DFT results

fergusonite terbium niobate
functional: r2SCAN
bulk modulus B: 153 GPa